crystal & space group & functional & volume per atom [A^3/atom] \\
\hline
FeCoPt2 & P4mm & DFT-PBEsol & 13.1 \\
orthorhombic Si₂GeO₆ & C222, #21 & SevenNet-l3i5 (machine-learned potential) & 14.9 \\
hexagonal MgReN₂ & P6₃/mmc, #194 & DFT-r2SCAN & 9.8 \\
monoclinic ordered Ga₀.₃₇₅Al₀.₆₂₅As & Cm, #8 & DFT-r2SCAN & 22.8 \\
monoclinic ScIn₃AlGaN₆ & Cm, #8 & PET-OMAD-S (machine-learned potential) & 13.7 \\
monoclinic Mg₄Zn₄TeSe₇ & Pm, #6 & DFT-PBE & 26.0 \\
tetragonal ordered In₀.₅Ga₀.₅N & I-42d, #122 & PET-OMAD-S (machine-learned potential) & 13.3 \\
L1₀-ordered AgAu & - & DFT-PBE & 17.9 \\
triclinic Hf₂ZrSnO₈ & P1, #1 & MACE-MPA-0 (machine-learned potential) & 12.0 \\
tetragonal GeCSi₆O₁₆ & P-4, #81 & SevenNet-0 (machine-learned potential) & 14.0 \\
cubic ThSc₃As₄ & Pm-3m, #221 & DFT-r2SCAN & 22.9 \\
orthorhombic ordered Hf₀.₅Ti₀.₅O₂ & Pmn2₁, #31 & DFT-PBEsol & 18.6 \\